Calculations on the reaction O-[C4H12NSi]* + Hf(OiPr)4 → O-Hf(OiPr)3* + [C4H12NSi]OiPr (Hf(OiPr)4 = tetraisopropoxohafnium) at a full inhibitor layer of bis(dimethylamino)dimethylsilane (bound by SiMe2(NMe2)2 + H* → SiC4H12N* + C2H7N; 1.7 per nm²) on amorphous HfO2 with 6.7 OH/nm² (surface cell area 1.19 nm²) with r2SCAN+rVV10 (remark: not checked against measurements; crowded by its periodic images; one patch of a glass that a learned potential made) yield a ΔE‡ (from the adsorbed state) of 1.97 eV.
With transition-state theory on HSE06-D3(BJ)//r2SCAN+rVV10, we obtain for the reaction RuCpEt(CO)2 → Ru(C5H5)Et(CO)* + CO (RuCpEt(CO)2 = dicarbonyl(cyclopentadienyl)(ethyl)ruthenium) at a full inhibitor layer of bis(dimethylamino)dimethylsilane (bound by SiMe2(NMe2)2 + H* → SiC4H12N* + C2H7N; 2.1 per nm²) on amorphous SiO2 with 4.1 OH/nm² (surface cell area 1.45 nm², p = 10 Pa) (remark: not checked against measurements; from a constrained structure, not a true saddle; one patch of a glass that a learned potential made; the slab has a lower form; with estimated vibrations) a log10(r_net / s⁻¹) per site at 150 °C, competing reactions neglected of -26.0, a log10(r_net / s⁻¹) per site at 250 °C, competing reactions neglected of -21.2 and a log10(r_net / s⁻¹) per site at 350 °C, competing reactions neglected of -17.9.
With r2SCAN+rVV10, we obtain for trimethylgallium adsorbed on a full inhibitor layer of butanethiol (bound by BuSH → C4H9S* + ½ H2; 5.6 per nm²), less one molecule per cell, on clean TiN(100) surface (surface cell area 1.78 nm²) (remark: not checked against measurements; the reference layer relaxed to a lower form) an adsorption energy for molecular (undissociated) adsorption, negative if favourable of -0.42 eV.